Computed values

formula; case; method; remark; relative energy (polar Pca2_1 phase = 0) [meV per formula unit]
monoclinic (P21/c) Hf0.5Zr0.5O2 with Ba on 6.25% of the cation sites and Ta on 12.5% of the cation sites; stress-free, one quasi-random Hf13Zr13Ta4Ba2O64 cell; GGA-PBEsol; "not checked against measurements; the monoclinic phase is strongly distorted"; -59.9
Hf0.5Zr0.5O2 in the antipolar Pbca structure, dual-substituted on the cation sublattice with 12.5% Y and 6.25% Mo; fully relaxed, single Hf13Zr13Y4Mo2O64 SQS; r2SCAN+rVV10; not checked against measurements; -4.2
antipolar orthorhombic (Pbca) ZrO2 with Tm on 18.8% of the cation sites and compensating vacancies on 4.69% of the O sites; stress-free, one quasi-random Zr26Tm6O61 cell; HSE06 on r2SCAN+rVV10 geometries; "not checked against measurements; the polar phase is strongly distorted; a more distorted form of the stress-free antipolar phase is lower"; 6.2
Hf0.5Zr0.5O2:Al,Gd (P21/c monoclinic), Al on 3.12% and Gd on 3.12% of cation sites, compensating vacancies on 1.56% of O sites; fully relaxed, single Hf15Zr15AlGdO63 SQS; r²SCAN; not checked against measurements; -48.6
antipolar Pbca phase of Hf0.25Zr0.75O2 with Sr substituted on 3.12% of the cation sites and 1.56% of the O sites vacant for charge compensation; fully relaxed, single Zr24Hf7SrO63 SQS; r²SCAN; not checked against measurements; -11.5
tetragonal P42/nmc Hf0.75Zr0.25O2 with Sr substituting 3.12% of the cation sites and charge-compensating vacancies on 1.56% of the O sites; fully relaxed, single Hf23Zr8SrO63 SQS; LDA; "the same calculation in r2SCAN+rVV10 missed its lab check; the tetragonal cell is distorted, and is tetragonal only on average"; 21.9
monoclinic P21/c Hf0.75Zr0.25O2 with 6.25% cation-site Mg doping and 3.12% of O sites vacant for charge compensation; fully relaxed, single Hf23Zr7Mg2O62 SQS; GGA-PBEsol; not checked against measurements; -58.7
antipolar Pbca phase of Hf0.5Zr0.5O2 with Cr substituted on 18.8% of the cation sites and 4.69% of the O sites vacant for charge compensation; fully relaxed, single Hf13Zr13Cr6O61 SQS; HSE06 on r2SCAN+rVV10 geometries; not checked against measurements; 24.0
oxygen-deficient tetragonal Hf0.75Zr0.25O2 (P42/nmc), 6.25% of O sites vacant with no charge compensation; fully relaxed, single Hf24Zr8O60 SQS; HSE06 on r2SCAN+rVV10 geometries; the same calculation in r2SCAN+rVV10 missed its lab check; 47.0
Hf0.5Zr0.5O2 in the antipolar Pbca structure, dual-substituted on the cation sublattice with 9.38% Al and 9.38% V; fully relaxed, single Hf13Zr13Al3V3O64 SQS; GGA-PBEsol; not checked against measurements; 31.8
Hf0.5Zr0.5O2 in the antipolar Pbca structure, dual-substituted on the cation sublattice with 12.5% Y and 6.25% W; fully relaxed, single Hf13Zr13Y4W2O64 SQS; GGA-PBEsol; not checked against measurements; -5.2
tetragonal P42/nmc Hf0.5Zr0.5O2 with Y and P substituting 3.12% and 3.12% of the cations, respectively; fully relaxed, single Hf15Zr15YPO64 SQS; r2SCAN+rVV10; this method missed its lab check; -25.7
HfO2 with the monoclinic P21/c structure, C incorporated on 1.56% of anion sites, O-site vacancies (1.56%) providing charge compensation; relaxed lattice, Hf32CO62 simulation cell; LDA; not checked against measurements; -61.2
antipolar Pbca phase of Hf0.5Zr0.5O2 with Eu substituted on 18.8% of the cation sites and 4.69% of the O sites vacant for charge compensation; fully relaxed, single Hf13Zr13Eu6O61 SQS; GGA-PBEsol; "not checked against measurements; the polar phase is strongly distorted; a more distorted form of the stress-free polar phase is lower; the antipolar phase is strongly distorted; a more distorted form of the stress-free antipolar phase is lower"; -17.7
tetragonal phase of HfO2 (space group P42/nmc) with N and F substituted on 1.56% and 1.56% of the anion sites, respectively; relaxed lattice, Hf32O62NF simulation cell; GGA-PBEsol; "the same calculation in r2SCAN+rVV10 missed its lab check; the tetragonal cell has distorted in this method"; 69.8
tetragonal P42/nmc Hf0.5Zr0.5O2 with Ho substituting 18.8% of the cation sites and charge-compensating vacancies on 4.69% of the O sites; fully relaxed, single Hf13Zr13Ho6O61 SQS; HSE06 on r2SCAN+rVV10 geometries; "the same calculation in r2SCAN+rVV10 missed its lab check; the polar phase is strongly distorted; a more distorted form of the stress-free polar phase is lower; the tetragonal cell is distorted, and is tetragonal only on average; nearer to cubic than to tetragonal"; -66.5